First-principles data

| Formula | Space group | Case | Theory | Substitution energy E_sub [eV] |
|---|---|---|---|---|
| MnRh₂Al intermetallic | No. 225 | Cr atom occupying a Mn lattice site, substitution level 1/8 | PBEsol | 0.47 |